First-principles data

Within rVV10, HfSnS4 [Pmc21] is found to have an enthalpy of formation of -1.0 eV per atom.
rhombohedral PtRu [R-3m] was studied in DFT (LDA) (remark: doubtful: it includes the strain energy of another functional's geometry), where its enthalpy of formation equals 0.1 eV per atom.
Within PET-OMAD-S (machine-learned potential), Ca3Mg4Sc [P4/mmm] is found to have an enthalpy of formation of -0.1 eV per atom.
Ba5V5O14 [P-3m1] was studied in BEEF-vdW (remark: doubtful), where its enthalpy of formation equals -2.8 eV per atom.
Within OFR2, monoclinic AuCoIr₁₀ [C2/m] is found to have an enthalpy of formation of 0.2 eV per atom.
monoclinic OsSbTe [P2₁/c] was studied in hybrid DFT (HSE06) (remark: doubtful: two programs disagree under PBEsol), where its enthalpy of formation equals -0.3 eV per atom.
Sr2RhPtN [P4/mmm] was studied in vdW-DF3-opt1 (remark: doubtful: it includes the strain energy of another functional's geometry), where its enthalpy of formation equals -0.7 eV per atom.
Within hybrid DFT (HSE06), ScNaNbVO7 [P1] is found to have an enthalpy of formation of -2.9 eV per atom.